Compound	Case	Functional	Remark	Result
amorphous SiO2	reaction Si-O + CH3OH → Si-OCH3 + H-O of one molecule with one Si-O bond, at one 1.63 Å bond picked for a low transition state, with the attacked Si bonded to 4 O, and the leaving O to 2 Si at an angle of 125° to the bond	r2SCAN on r2SCAN+rVV10 geometries	the same calculation in r2SCAN+rVV10 missed its lab check on reaction energies; a learned potential made the glass	reaction energy relative to the gas-phase molecule and the pristine glass (negative = exothermic) -0.40 eV
gas-phase reaction P(OMe)3 + NH3 → P(NH2)(OMe)2 + MeOH	-	transition-state theory on ωB97M(2)//PBE0-D3(BJ)	not checked against measurements; the barrier from the reactants' complex may be much higher	log10 of the pseudo-first-order rate constant in s⁻¹ at 100 Pa of co-reactant and 200 °C -20.4; log10 of the pseudo-first-order rate constant in s⁻¹ at 100 Pa of co-reactant and 300 °C -16.5; log10 of the pseudo-first-order rate constant in s⁻¹ at 100 Pa of co-reactant and 400 °C -13.7
splitting of chemisorbed SiH₂F₂ into adsorbed SiHF₂ and a hydrogen adatom on Si-terminated TaSi₂(101̄2)	-	harmonic transition-state theory on r2SCAN+rVV10//rev-vdW-DF2	the same calculation in rev-vdW-DF2 missed its lab check on barriers	log10 of the rate constant of the forward reaction in s⁻¹ at 200 °C 12.5; log10 of the rate constant of the forward reaction in s⁻¹ at 300 °C 12.7; log10 of the rate constant of the forward reaction in s⁻¹ at 400 °C 12.8; log₁₀(k_−1/s⁻¹), reverse step, per site with θ = 1 for each reacting adsorbate, T = 300 °C 10.2; log10 of the reactive uptake coefficient per gas-surface collision at T = 300 °C 0.0
gaseous GaCl2(NiPr2)	-	PBE0-D3(BJ)	-	molecular dipole moment 3.28 D; orbital energy of the HOMO -6.78 eV; calculated HOMO-LUMO energy gap 5.74 eV; zero-point vibrational energy 519.6 kJ mol⁻¹; S°(298 K) 493 J/(mol K); ω of the strongest IR band (harmonic) 3129 cm^-1
reaction CH₂CHO(g) → HCO(g) + CH₂(g)	parent molecule: vinoxy radical	CCSD(T)//ωB97X-D3(BJ)	not checked against measurements	BDE(0 K) 4.19 eV
reaction N2* → 2 N* on Si-terminated tetragonal MoSi2(112) precovered with 16.9 Si per nm²	slab area 1.24 × 10⁻¹⁴ cm² per cell	rev-vdW-DF2	this method missed its lab check on clean surfaces' barriers; the layer has a lower arrangement that the search missed; the surface itself rearranges; counts from the reactant's rearranged layer	transition-state energy referenced to the vapor-phase reactant 0.44 eV; change in transition-state energy from the clean surface, with both energies relative to the gas -0.47 eV
gas-phase reaction SBr → S + Br	-	PBE0-D3(BJ)	-	d(S-Br) to the leaving ligand in the reactant 2.119 Å; total Wiberg-Mayer bond order to the dissociating ligand 1.28; relaxed stretching force constant of the bond being broken 303 N/m; Q_Bader(L), L = leaving ligand, reactant geometry -0.03 e; electronic dissociation energy to unrelaxed fragments 267 kJ mol⁻¹
wurtzite AlN with Be on 16.7% of the cation sites and Hf on 16.7% of the cation sites	stress-free, one quasi-random Al32Be8Hf8N48 cell	r2SCAN+rVV10	-	Bader charge of Al (average) 2.50 e; Bader charge of Be (average) 1.73 e; Bader charge of Hf (average) 2.33 e; Bader charge of N (average) -2.34 e
amorphous HfO₂ film on amorphous Al₂O₃	Al atom (bonded to 5 O at 1.82 to 1.97 Å; 1.6 Å from the defect's centre; 0.1 Å into the amorphous HfO2 from the interface) at an O vacancy (charge +1; spin moment 1 μB; 1.7 Å into the amorphous HfO2 from the interface) in a stack	PBEsol ΔSCF on HSE06 geometries	atoms' shifts narrowly missed their lab check; one small model of the interface; the mean of any spin-split line; includes a wider rearrangement of the stack; the carrier is trapped on other atoms nearby; the frozen core made Al's shifts 12% off in test molecules; the band offset between the layers probably has the wrong sign	Al 2p chemical shift from the average binding energy in the bulk-like region of the amorphous Al₂O₃ in the absence of the defect 0.40 eV
pseudomorphic Cu on the (110) surface of fcc Co	-	rev-vdW-DF2	the same calculation in r2SCAN+rVV10 missed its lab check on wetting	ΔE per atom for adding monolayer 1 from unstrained bulk metal (< 0 for wetting) -0.20 eV; energy cost per atom of growing monolayer 2 from strain-free bulk metal -0.03 eV; energy cost per atom of growing monolayer 3 from strain-free bulk metal -0.03 eV; first-monolayer wetting energy per unit area relative to the bulk metal (negative = wetting) -0.38 J m-2; energy released per atom on forming the first monolayer from free gas-phase atoms (positive if exothermic) 3.80 eV; energy per atom for the first ML to go subsurface, under the outermost substrate layer 0.66 eV
AlN	defect pair of a substitutional carbon impurity at the nitrogen site and a hydrogen interstitial, lowest-energy configuration for each charge state	DD-r2SCAN	the pair may not be bound; not checked against measurements	charge-state transition level (-2/0) referenced to the VBM 5.03 eV; ∂(ε(0/-2) − E_VBM)/∂P 12 meV/GPa; pressure coefficient of E_C − ε(0/-2) 31 meV/GPa
hydroxylated monoclinic-phase HfO₂ (1̄11), OH site density 2.3 per nm² terminal plus 2.3 per nm² bridging	reaction O-H* + Ir(acac)3 → O-Ir(acac)2* + Hacac (first ligand exchange), slab model with a 1.31 nm² lateral cell	ωB97M-V//r2SCAN+rVV10	not checked against measurements; a structure isn't fully relaxed	energy of the separated products relative to the separated reactants 0.90 eV; energy of the separated products relative to the separated reactants, at the best site found -1.27 eV; energy of the adsorbed products relative to the separated reactants, before desorption -1.21 eV